PBEsol ΔSCF on r2SCAN+rVV10 geometries run on amorphous Al2O3 with 7.2 F per nm², surface Al atom (bonded to F and 3 O; 1.6 Å below the adsorbate-free surface's top heavy atom) beside intact adsorbed AlEt3, coverage 0.90 per nm² (remark: its lab check passed, but had no case like this; one small patch, and a learned potential made the glass; the surface is metastable, as it has a lower form; partly dissociated, with a bond stretched by over 18%; a bond of the surface opens) finished: binding energy offset of the aluminum 2p3/2 photoemission peak from the substrate's own peak = -0.07 eV
r2SCAN ΔSCF on r2SCAN+rVV10 geometries run on clean RuAl(110) slab, Al atom (in C4H10AlO; bonded to O and C, and to 2 Ru of the surface) of reacted AlMe2(OiPr) (split into C4H10AlO (on Al and Ru) and CH3 (on Ru)), coverage 1.00 per nm² (remark: its lab check passed, but had no case like this; other products may be lower) finished: binding energy offset of the aluminum 2p3/2 photoemission peak from the substrate's own peak = 0.80 eV, Al 2p3/2 initial-state shift vs. the substrate line = 0.61 eV, final-state component of the Al 2p3/2 CLS (referenced to the substrate line) = 0.19 eV